| Formula | Space group | Theory | Remark | Magnetic moment [μB per atom] |
|---|---|---|---|---|
| IrSnS₄ | Pbcm | r2SCAN | - | 0.00 |
| HgFeMoO4 | I-4m2 | r2SCAN+U | - | 0.00 |
| Li₇O₂ | P2₁/m | r2SCAN | - | 0.00 |
| InZnSbTe | R3̄m | r2SCAN+rVV10 | - | 0.00 |
| RuY₃GdI₅ | P1 | r2SCAN | the magnetic order is undecided | 0.78 |
| FeThC | P4₂/mmc | r2SCAN | - | 0.00 |
| Rh₂Y₃Ge | C2/c | r2SCAN | - | 0.00 |
| AsF | P2₁ | r2SCAN+rVV10 | - | 0.00 |